HSE06 ΔSCF on r²SCAN+rVV10 geometries predicts that an O atom (bonded to C, and to Si of the surface; O-C 1.34 Å, O-surface Si 1.65 Å) of intact adsorbed dicobalt hexacarbonyl tert-butylacetylene on bare β-Si3N4 (0001) surface (coverage 0.67 per nm²) (remark: its lab check passed, but had no case like this; the surface is metastable, as it has a lower form; partly dissociated, with a bond stretched by over 18%; at best metastable, as a reacted form is lower; a bond of the surface opens) has an EB(O 1s) (adsorbate-free surface E_vac = 0, calibrated to one experimental line) of 538.42 eV. HSE06 ΔSCF on r²SCAN+rVV10 geometries predicts that a surface O atom (bonded to H and 2 Ti; 1.1 Å below the adsorbate-free surface's top heavy atom) beside intact adsorbed ClF3 on hydroxylated anatase TiO2(001) surface (4.7 terminal OH/nm²) (coverage 0.78 per nm²) (remark: its lab check passed, but had no case like this; the real surface's full reconstruction is left out; partly dissociated, with a bond stretched by over 18%) has an EB(O 1s) (adsorbate-free surface E_vac = 0, calibrated to one experimental line) of 537.39 eV and an O 1s binding energy shift relative to the substrate peak of 1.63 eV. HSE06 ΔSCF predicts that the mean line of the regular O atoms inside the amorphous SiO2 in a stack of SiO2 on 3C-SiC(001) (remark: one small model of the interface) has a core-level O 1s binding energy (from the valence band maximum of 3C-SiC, calibrated to one measured line) of 530.69 eV. PBEsol ΔSCF on r²SCAN+rVV10 geometries gives a surface O atom (bonded to 3 Zr, and to Zr of the adsorbate; 0.4 Å below the adsorbate-free surface's top heavy atom) beside intact adsorbed Zr(NMe2)4 on bare monoclinic ZrO2(-111) (coverage 0.75 per nm²) (remark: its lab check passed, but had no case like this; at best metastable, as a reacted form is lower) an EB(O 1s) (adsorbate-free surface E_vac = 0, calibrated to one experimental line) of 535.12 eV and an O 1s binding energy shift relative to the substrate peak of -0.22 eV.